Within r2SCAN, K2PdH4 (potassium palladium hydride) in I4/mmm (at T = 300 K) is found to have a frequency below which heat is carried in 100 nm grains (50%) of 58 cm-1 and a frequency below which heat is carried in 100 nm grains (90%) of 110 cm-1.
LiErO2 (lithium erbium oxide) in P21/c (at T = 300 K) was studied in r2SCAN, where its frequency below which heat is carried in 100 nm grains (50%) equals 73 cm-1 and its frequency below which heat is carried in 100 nm grains (90%) equals 283 cm-1.
Within r2SCAN+rVV10, InSb2S4Cl in C2/m (at 300 K) is found to have a frequency below which heat is carried in 100 nm grains (50%) of 43 cm-1 and a frequency below which heat is carried in 100 nm grains (90%) of 127 cm-1.
Within r2SCAN+rVV10, MgGaAlTe2Se2 in C2 (at 300 K) is found to have a frequency below which heat is carried in 100 nm grains (50%) of 45 cm-1 and a frequency below which heat is carried in 100 nm grains (90%) of 92 cm-1.